- monoclinic Zr₂NiSi₂ in No. 12: DFT (r2SCAN) modulus of elasticity in shear 86 GPa, tensile modulus 221 GPa
- tetragonal TlInSe2 in I4/mcm: DFT-PBEsol calculated density 7.30 g/cm³; vs lab value: density 7.18 g/cm³ (tetragonal, single crystal, 293 K)
- tetragonal K₄Li₂Y₃H₁₁ in No. 107: DFT-PBE calculated density 2.16 g/cm³, energy relative to competing phases 37 meV/atom, energy of cohesion 2.64 eV atom⁻¹, D(E_F) 0.12 per eV per atom
- triclinic Na₂Co₅O₁₀ in No. 2: r2SCAN+U calculated direct gap E_g^dir 1.52 eV
- rhombohedral Ga₂HfTe₄ in No. 166: DFT (r2SCAN) enthalpy of formation -0.67 eV atom⁻¹
- orthorhombic Na₂SiO₃ in No. 36: PBE0 total magnetic moment per atom 0.00 μB per atom
- hexagonal Rb₂Se in No. 189, gap: HSE06, wavelength: 589, thickness: 500: r2SCAN+rVV10 with independent particles and HSE06's gap, at 589 nm refractive index at 589 nm (for photon energies below the direct gap) 2.02, birefringence at 589 nm (if below the direct band gap) 0.015
- NpNi5 in P6/mmm: DFT (r2SCAN) calculated density 11.07 g/cm³, energy relative to competing phases -21 meV/atom, energy of cohesion 4.82 eV atom⁻¹, D(E_F) 0.86 per eV per atom